Calculated properties

Sc2TiB6 (space group P6/mmm) by HSE06 hybrid DFT => density of states within about 0.2 eV of the Fermi level 0.214 states/eV per atom